DFT results

With HSE, we obtain for C9H9FN2O [P-1] a calculated smallest valence-to-conduction band separation at the same k-point of 3.91 eV and a calculated energy gap including spin-orbit interaction of 3.85 eV.

With r2SCAN+SOC, we obtain for YO(NO₃) [Aem2, No. 39] a spin splitting ΔEVB of 0.00 meV and a conduction-band spin splitting of 0.00 meV.

Calculations on Sc₃CSeF [P2₁/m, No. 11] with HSE yield a calculated electronic band gap of 0.00 eV.

Calculations on IrPtP [P2₁/c, No. 14] with r²SCAN yield a mean Bader atomic volume of iridium of 16.8 Å3, a mean Bader atomic volume of platinum of 17.3 Å3 and a mean Bader atomic volume of phosphorus of 11.9 Å3.

With r2SCAN+rVV10, we obtain for C18H26CuN4O4 [P-1] an elastic constant C24 of -1.5 GPa, an elastic constant C25 of -4.2 GPa, an elastic constant C26 of 3.7 GPa, an elastic constant C34 of -2.8 GPa, an elastic constant C35 of 0.4 GPa and an elastic constant C36 of -2.0 GPa.

With r2SCAN+rVV10 shifted to the HSE06 gap, we obtain for ZnGa₂Po₄ [P4̄2m, No. 111] a calculated absorption threshold measured from the band-gap energy of 0.11 eV, an E_onset (direct absorption, α = 10/μm) of 1.67 eV, a coefficient of direct absorption for 589 nm light of 29 per μm and an ideal solar conversion efficiency of a 0.5 micron thick PV cell without phonon-assisted absorption of 13.9 %.

With HSE, we obtain for Li₂CrTiS₄ [P2/m, No. 10] a calculated electronic band gap of 0.92 eV.

With r²SCAN, we obtain for ScHf₂Ni₄Si₄ [Immm, No. 71] a per-atom electron population of the occupied Sc(3d) states of 2.0, an occupied Sc 3d band centre relative to EF of -2.22 eV, a per-atom electron population of the occupied Hf(5d) states of 3.2, an occupied Hf 5d band centre relative to EF of -3.20 eV, a per-atom electron population of the occupied Ni(3d) states of 8.8 and an occupied Ni 3d band centre relative to EF of -2.47 eV.

Calculations on CaMoF₆ [C2/m, No. 12] with r2SCAN+U yield a nearest-neighbour bond length d(Mo–F) of 1.94 angstrom and a nearest-neighbour bond length d(Ca–F) of 2.21 angstrom.

With r2SCAN+rVV10, we obtain for NaLiPaTe₃ [Cmcm, No. 63] an energy above hull (E_hull) of 42 meV/atom, an E_coh per atom of 3.95 eV atom⁻¹, a theoretical density of 5.79 g/cm3 and a formation enthalpy with spin-orbit coupling of -1.091 eV atom⁻¹.

With r²SCAN, we obtain for Eu₃WO₆(BO₃) [P6₃, No. 173] an effective density of states for holes at T = 300 K of 9.4e+20 cm^-3, a VB1–VB2 splitting in the spin channel of the VBM of 0.00 eV and an energy spacing ΔE between the α- and β-spin valence-band tops of 0.41 eV.

Calculations on In₅SnBi₂ [Pbam, No. 55] with r2SCAN+rVV10 yield an occupied Sn 5p band centre relative to EF of -3.12 eV, a per-atom electron population of the occupied Bi(6s) states of 1.8, an occupied Bi 6s band centre relative to EF of -10.66 eV, a per-atom electron population of the occupied Bi(6p) states of 3.0 and an occupied Bi 6p band centre relative to EF of -2.88 eV.